- C18H14N2O4 (P-1): r²SCAN+rVV10 Vzz(N) -7.69 ×10²¹ V/m², nitrogen electric field gradient (EFG) asymmetry parameter 0.23, absolute value of eQV_zz/h at the nitrogen nucleus 3.80 MHz, highest N NQR frequency 3.07 MHz
- InLa₃Pd₂RhSn₂ (Amm2, No. 38): r2SCAN Vzz(Rh) 2.02 ×10²¹ V/m², rhodium electric field gradient (EFG) asymmetry parameter 0.31, Vzz(Pd) 17.7 ×10²¹ V/m², palladium electric field gradient (EFG) asymmetry parameter 0.06, absolute value of eQV_zz/h at the palladium nucleus 282 MHz, highest Pd NQR frequency 84.5 MHz
- Mg2Ni3Al (P63/mmc): r2SCAN Vzz(Mg) -0.35 ×10²¹ V/m², magnesium electric field gradient (EFG) asymmetry parameter 0.00, absolute value of eQV_zz/h at the magnesium nucleus 1.67 MHz, highest Mg NQR frequency 0.502 MHz, Vzz(Ni) -4.41 ×10²¹ V/m², nickel electric field gradient (EFG) asymmetry parameter 0.65
- AsRh₅Zr₂ (Pbam, No. 55): r2SCAN Vzz(Zr) -3.23 ×10²¹ V/m², zirconium electric field gradient (EFG) asymmetry parameter 0.25, absolute value of eQV_zz/h at the zirconium nucleus 13.8 MHz, highest Zr NQR frequency 4.08 MHz, Vzz(As) 8.07 ×10²¹ V/m², arsenic electric field gradient (EFG) asymmetry parameter 0.66
- NbAu (P4/mmm): r2SCAN Vzz(Nb) 4.90 ×10²¹ V/m², niobium electric field gradient (EFG) asymmetry parameter 0.00, absolute value of eQV_zz/h at the niobium nucleus 37.9 MHz, highest Nb NQR frequency 6.31 MHz
- BaF₆Sn₂ (C2/c, No. 15): r2SCAN Vzz(Ba) 7.99 ×10²¹ V/m², barium electric field gradient (EFG) asymmetry parameter 0.76, absolute value of eQV_zz/h at the barium nucleus 45.6 MHz, highest Ba NQR frequency 24.9 MHz, Vzz(Sn) -25.4 ×10²¹ V/m², tin electric field gradient (EFG) asymmetry parameter 0.08
- C34H30N2NiO12 (P-1): r²SCAN+rVV10 Vzz(N) -6.70 ×10²¹ V/m², nitrogen electric field gradient (EFG) asymmetry parameter 0.15, absolute value of eQV_zz/h at the nitrogen nucleus 3.31 MHz, highest N NQR frequency 2.61 MHz, Vzz(Ni) -4.56 ×10²¹ V/m², nickel electric field gradient (EFG) asymmetry parameter 0.13
- BIrNi₂Zn (P4/mmm, No. 123): r2SCAN Vzz(Ni) 3.37 ×10²¹ V/m², nickel electric field gradient (EFG) asymmetry parameter 0.71, absolute value of eQV_zz/h at the nickel nucleus 13.2 MHz, highest Ni NQR frequency 7.14 MHz, Vzz(Zn) 4.14 ×10²¹ V/m², zinc electric field gradient (EFG) asymmetry parameter 0.00
- stannite-type Cu₂HgS₄Sn: r2SCAN Vzz(Cu) -0.49 ×10²¹ V/m², copper electric field gradient (EFG) asymmetry parameter 0.00, absolute value of eQV_zz/h at the copper nucleus 2.63 MHz, highest Cu NQR frequency 1.31 MHz, Vzz(Sn) -2.85 ×10²¹ V/m², tin electric field gradient (EFG) asymmetry parameter 0.00
- Mg3Au2Ge (P4/mmm): r2SCAN Vzz(Ge) -2.12 ×10²¹ V/m², germanium electric field gradient (EFG) asymmetry parameter 0.00, absolute value of eQV_zz/h at the germanium nucleus 10.1 MHz, highest Ge NQR frequency 1.68 MHz
- Br₄Cl₄Ga₂Mn (C2/m, No. 12): r²SCAN+U+rVV10 Vzz(Mn) -1.67 ×10²¹ V/m², manganese electric field gradient (EFG) asymmetry parameter 0.84, absolute value of eQV_zz/h at the manganese nucleus 13.3 MHz, highest Mn NQR frequency 3.62 MHz, Vzz(Ga) -4.47 ×10²¹ V/m², gallium electric field gradient (EFG) asymmetry parameter 0.67
- Pt₃ScZn₂ (P3̄m1, No. 164): r2SCAN Vzz(Sc) -0.23 ×10²¹ V/m², scandium electric field gradient (EFG) asymmetry parameter 0.00, absolute value of eQV_zz/h at the scandium nucleus 1.23 MHz, highest Sc NQR frequency 0.264 MHz
- Bi₂FeTb₆ (P6̄2m, No. 189): r²SCAN+rVV10 Vzz(Fe) 2.25 ×10²¹ V/m², iron electric field gradient (EFG) asymmetry parameter 0.21, Vzz(Bi) -4.86 ×10²¹ V/m², bismuth electric field gradient (EFG) asymmetry parameter 0.47, absolute value of eQV_zz/h at the bismuth nucleus 49.6 MHz, highest Bi NQR frequency 8.12 MHz
- AlCFeMn₂ (P4/mmm, No. 123): r2SCAN Vzz(Al) -0.44 ×10²¹ V/m², aluminum electric field gradient (EFG) asymmetry parameter 0.02, absolute value of eQV_zz/h at the aluminum nucleus 1.56 MHz, highest Al NQR frequency 0.469 MHz, Vzz(C) 0.61 ×10²¹ V/m², carbon electric field gradient (EFG) asymmetry parameter 0.85
- AlSiY (P6̄m2, No. 187): r2SCAN Vzz(Si) -0.42 ×10²¹ V/m², silicon electric field gradient (EFG) asymmetry parameter 0.00
- GaGe₂Na₅ (P2₁/m, No. 11): r2SCAN Vzz(Ga) -17.5 ×10²¹ V/m², gallium electric field gradient (EFG) asymmetry parameter 0.03, absolute value of eQV_zz/h at the gallium nucleus 72.4 MHz, highest Ga NQR frequency 36.2 MHz